LDA gives tetragonal Hf4TaN4 (001) (No. 87) a WF of 3.20 eV.